First-principles data

[hybrid DFT (HSE06)] tetragonal In₄Ga₃AlAs₈ (space group P-4m2), uniaxial strain ε = +3% along [110]: theoretical bandgap = 0.7 eV
[TPSSh] orthorhombic InAlPAs (space group Pmm2): theoretical bandgap = 1.8 eV
[r2SCAN+SOC] rhombohedral CdH₁₂TeO₉ (space group R3), 3 GPa: theoretical bandgap = 4.8 eV
[AM05] Ti4C3Pb (space group R-3m): theoretical bandgap = 0.0 eV
[MGGAC] monoclinic TiPt₂SSe₅ (space group Cm): theoretical bandgap = 0.7 eV
[hybrid DFT (HSE06)] orthorhombic SrIn₂O₄ (space group Ama2): theoretical bandgap = 2.8 eV [lab value: SrIn2O4 (tunnel structure, Pnma): band gap = 3.6 eV]
[PBEsol+DMFT] monoclinic MnFeCo₃PtNi₂ (space group P2/m): theoretical bandgap = 0.0 eV
[GW (G0W0@PBE)] trigonal B₂PAs (space group P3m1), +2.4% (0001) biaxial strain, out-of-plane dimension fixed: theoretical bandgap = 1.6 eV
[DD-r2SCANH] C2H7N3S2 (space group P-1), at 2 GPa: theoretical bandgap = 3.1 eV
[ωB97X] Sn3Br4I2 (space group P-3m1): theoretical bandgap = 6.5 eV
[HSE06+D3(BJ)] ZrSeTe (space group P1) (remark: doubtful): theoretical bandgap = 0.2 eV
[HSE03] CoCrH6 (space group R-3): theoretical bandgap = 1.1 eV